DFT results

[r²SCAN+rVV10] Na3NdAc2Se6 (C2/m): splitting of the top two valence bands = 0.05 eV
[r²SCAN shifted to the HSE06 gap] MgGa2S4 (magnesium thiogallate) (P-42m): n(0) = 2.21, electronic part of the relative permittivity (εel) = 4.90, 589 nm refractive index = 2.30, birefringence in the long-wavelength limit = 0.013, birefringence at 589 nm = 0.018, Abbe no. = 19